First-principles data

clean (0001) facet of Co, inhibitor layer of butanethiol (bound by BuSH → C4H9S* + ½ H2), in-plane cell area 1.47 nm² by r2SCAN+rVV10 (remark: this method missed its lab check on layers' densities and losses) -> areal density at saturation (limit: no sites left, or further molecules bound more than 1.5 eV less strongly than the first) 6.1 molecules per nm²
bare Ru(0001), reaction Ta(NMe2)5 → Ta(NMe2)4* + NMe2* (Ta(NMe2)5 = pentakis(dimethylamido)tantalum) at a full inhibitor layer of (dimethylamino)trimethylsilane (bound by SiMe3(NMe2) → SiC5H14N* + ½ H2; 1.9 per nm²), less one molecule per cell,, 1.57 nm² cell, gas at 10 Pa by transition-state theory on r2SCAN+rVV10 (remark: not checked against measurements; an unconfirmed saddle; with estimated vibrations) -> log10 of the attempt frequency for reaction from the adsorbed state in s⁻¹ at 250 °C 9.0, log10 of the rate constant from the adsorbed state in s⁻¹ at 250 °C 3.9
monoclinic (P21/c) ZrO2 with Sm on 12.5% of the cation sites and compensating vacancies on 3.12% of the O sites, stress-free, one quasi-random Zr28Sm4O62 cell by DFT (r2SCAN) (remark: not checked against measurements) -> mean high-frequency relative permittivity 4.72
amorphous SiO2 with 4.1 Si-CH3 groups/nm², C atom (in CH3; bonded to 3 H, and to Si of the surface) of reacted GaMe3 (split into C2H6Ga (on O) and CH3 (on Si)), θ = 0.69 nm⁻² by HSE06 ΔSCF on r2SCAN+rVV10 geometries (remark: not checked against measurements; one small patch, and a learned potential made the glass; other products may be lower) -> shift in carbon 1s binding energy from that of carbon bonded to 3 H and Ga in trimethylgallium vapour -0.27 eV
the gas-phase dissociation SiOBr⁺ → SiBr + O⁺ by ωB97M-V//ωB97X-D3(BJ) (remark: not checked against measurements) -> ΔE_diss(0 K) 10.30 eV
an extra K atom in amorphous ZrO2, charge +1, Fermi level at mid-gap, mean over cells' lowest sites by HSE06 on r2SCAN geometries (remark: not checked against measurements; a learned potential made the glass) -> solution energy with a gas-phase K atom as reference -2.20 eV
the reaction CH3NCH2* → CH2NCH2* + H* on Ni/Si-terminated NiSi(111) by harmonic transition-state theory on r2SCAN+rVV10//rev-vdW-DF2 (remark: the same calculation in rev-vdW-DF2 missed its lab check on barriers) -> log10 of the forward rate constant in s⁻¹ at 200 °C 2.3, log10 of the forward rate constant in s⁻¹ at 300 °C 4.1, log10 of the forward rate constant in s⁻¹ at 400 °C 5.4, log10(k_rev/s⁻¹) at 300 °C, per site at unit coverages 2.0, base-10 logarithm of the reactive sticking coefficient at 300 °C 0.0
clean (100) surface of silicon with p(2×2) ordering of buckled dimers, surface Si atom (bonded to 3 Si, and to N of the adsorbate; 0.4 Å below the adsorbate-free surface's top heavy atom; one of 2 alike) beside intact adsorbed N2O, θ = 0.85 nm⁻² by r2SCAN ΔSCF on r2SCAN+rVV10 geometries (remark: at best metastable, as a reacted form is lower) -> silicon 2p3/2 ionisation energy referred to the adsorbate-free surface's vacuum level after calibration against a single measured line 104.51 eV, Si 2p3/2 CLS relative to the substrate component 0.27 eV, Si 2p3/2 initial-state shift vs. the substrate line 0.10 eV, final-state relaxation term in BE(Si 2p3/2) − BE(substrate Si 2p3/2) 0.17 eV
4H-SiC, nearest-neighbor O_C–B_Si pair, 4H polytype, charge 0, spin 1/2, on the hexagonal site of C and the quasi-cubic site of Si, about Cs symmetry, nucleus: Si with 1 O at 1.85 Å and 3 C at 1.85 to 1.86 Å, 3.6 Å from the atom with the most spin, mean of 2 alike by hybrid DFT (HSE06) (remark: rough, as it's sensitive to the k-mesh; the isotropic part lacks core polarization) -> isotropic ²⁹Si hyperfine parameter A_iso -17.7 MHz, b(²⁹Si) (A∥ = a + 2b) -3.80 MHz
tantalum arsenide TaAs [I41md], freestanding 1.17-nm-thick (001)-oriented thin film, 8 atomic layers thick, inequivalent surfaces, Ta termination on top by DFT (r2SCAN) (remark: a lower magnetic state may have been missed; magnetic here, unlike the bulk, perhaps spuriously) -> max. site magnetic moment 0.83 Bohr magnetons, lowest signed atom-resolved magnetic moment (positive along the largest moment) -0.03 Bohr magnetons, sum of local magnetic moments per 8-atom cell 0.88 Bohr magnetons
[Ta(NCS)(OH)4(H2O)] in aqueous solution, distorted octahedral, singlet, ligand bound by 1 N; ligand, in any protonation state: thiocyanate by B3LYP-D4/C-PCM with no outer waters -> largest harmonic vibrational wave number ν̃ 3831 cm^-1
single Ni adatom on a freestanding 1T-PtSe2 monolayer by dielectric-dependent range-separated hybrid r2SCAN (remark: such values missed their lab check) -> trap level E_t − E_v (+/2+) -0.18 eV, trap depth E_c − E_t (+/2+) 2.66 eV, CTL (+2/+1) w.r.t. vacuum -6.62 eV, trap level E_t − E_v (0/+) 1.12 eV, trap depth E_c − E_t (0/+) 1.36 eV, CTL (+1/0) w.r.t. vacuum -5.33 eV
adsorbed layer of P atoms on Co/Si-terminated CoSi2(110), slab cell with a surface area of 1.21 nm² by r2SCAN+rVV10//rev-vdW-DF2 (remark: not checked against measurements; at best metastable in rev-vdW-DF2; lies above a mixture of thinner and denser layers in rev-vdW-DF2) -> adsorbate formation energy averaged over the layer, 15.7 nm⁻², with chemical potentials set by PH3(g) and H2(g) -0.48 eV
sapphire (Al2O3), point defect Ca_Al, overall spin moment 1 μB when the defect charge is 0, 0 μB when it is -1 by HISS (remark: such values missed their lab check) -> relaxation energy in charge state 0, from the equilibrium geometry of charge state -1 1.38 eV, S (q = 0, from the q = -1 geometry) 21, effective phonon energy ħΩ in charge state 0, along the 0/-1 configuration coordinate 57 meV, relaxation energy in charge state -1, from the equilibrium geometry of charge state 0 1.91 eV, S (q = -1, from the q = 0 geometry) 27, effective phonon energy ħΩ in charge state -1, along the 0/-1 configuration coordinate 65 meV
the aqueous cleavage of the Si-H bond of Si(OSiH3)3-H (a cluster model of silicon's native oxide) by water (helped by ethylenediamine), 3 further explicit waters, etchant at 1 mol/L, associative path by ωB97M-V/C-PCM//B3LYP-D4 (remark: this method missed its lab check) -> Gibbs free energy barrier at 25 °C (largest rise from the reactants or any preceding minimum) 66.0 kJ/mol, common logarithm of the transition-state theory (TST) rate per bond per second in 1 molar etchant at 25 °C 1.2
C–H bond cleavage in EtCpH* to give (EtCp)* and H* over Ir(211), EtCpH: 1-ethylcyclopentadiene by r2SCAN+rVV10//rev-vdW-DF2 (remark: the same calculation in rev-vdW-DF2 missed its lab check) -> activation barrier relative to the adsorbed reactant 0.67 eV, transition-state energy referenced to the vapour-phase reactant -3.29 eV
gas-phase dissociation Ti(NMe2)(OH)3⁻ → Ti(NMe2)(OH)2 + OH⁻ by ωB97M-V//ωB97X-D3(BJ) (remark: not checked against measurements) -> ΔE_diss(0 K) 3.26 eV
gas-phase dissociation GeHMeCl⁻ → GeMeCl + H⁻ by ωB97M-V//ωB97X-D3(BJ) (remark: not checked against measurements) -> ΔE_diss(0 K) 3.16 eV
single Pt atom on unsupported 1H-phase MoS2 monolayer with one Mo atom removed by rev-vdW-DF2 on r2SCAN+rVV10 geometries (remark: not checked against measurements; a trap on the path costs more to leave; leaving the opening costs more) -> ΔE‡ for passage through the sheet, relative to the landing site 0.00 eV
2H-MoSe2 (P63/mmc) with Ta on 3.12% of the Mo sites (5.0×10²⁰ cm⁻³), bulk layered crystal, periodic array of neutral dopants, at the undoped r2SCAN+rVV10 lattice, no spin-orbit coupling by TASK on r2SCAN+rVV10 geometries (remark: not checked against measurements) -> VBM shift upon doping, with host-core alignment 0.061 eV, remaining spectral weight at the top of the valence band 95 %, VBM weight on Ta 2.7 %, host-core-aligned shift of the conduction band minimum (CBM) with doping 0.024 eV, spectral weight P_Km(k) of the conduction band edge state 97 %, percentage contribution of tantalum to the conduction band minimum (CBM) 0.3 %
*CH2CHCC → *CHCHCC + *H over Mo(110) by RPBE//rev-vdW-DF2 -> activation barrier relative to the adsorbed reactant 0.57 eV
Si2N2O [Cmc21], nearest-neighbor H_i–H_i pair, defect charge of 0 by DFT (r2SCAN) (remark: such values missed their lab check) -> initial-state O 1s BE shift vs. pristine bulk (one atom at 2.4 Å from the defect center, lower-valued of 2 distinct environments there) -0.15 eV, initial-state O 1s core-level binding energy shift relative to the pristine crystal for an atom 2.4 Å from the defect center (higher value of 2 inequivalent site types at that distance) -0.01 eV, N 1s core-electron binding energy shift ΔCEBE referenced to defect-free bulk (initial-state model, mean of 2 atoms at a distance of 2.6 Å from the defect centre) -0.09 eV, Si 2p core-electron binding energy shift ΔCEBE referenced to defect-free bulk (initial-state model, mean of 2 atoms at a distance of 2.9 Å from the defect centre) 0.01 eV, O 1s XPS binding energy shift from the pristine host (initial-state approximation, one atom 2.9 Å away from the defect center) 0.06 eV, N 1s core-electron binding energy shift ΔCEBE referenced to defect-free bulk (initial-state model, mean of 2 atoms at a distance of 2.9 Å from the defect centre) 0.03 eV
Si3N4 [P63/m], β-Si3N4 type, (0001) biaxial tension with equal in-plane strains, zero stress along the plane normal by DFT (r2SCAN) -> mean in-plane true stress σ_∥ (biaxial ε = 0.8%) 4.66 GPa, mean in-plane true stress σ_∥ (biaxial ε = 2%) 11.3 GPa, mean in-plane true stress σ_∥ (biaxial ε = 4%) 21.4 GPa, mean in-plane true stress σ_∥ (biaxial ε = 6%) 29.9 GPa, mean in-plane true stress σ_∥ (biaxial ε = 8%) 36.8 GPa, mean in-plane true stress σ_∥ (biaxial ε = 10%) 41.9 GPa
AlOF in amorphous form, reaction Al* + F* + HNMe2(g) → Al(NMe2)* + HF(g) at a top Al atom (originally bonded to 4 F and 2 O), 1.39 nm² supercell with the surface rebuilt by RPBE//r2SCAN+rVV10 (remark: not checked against measurements; one site of one small amorphous model) -> ΔE_rxn for the ligand-uptake step 1.36 eV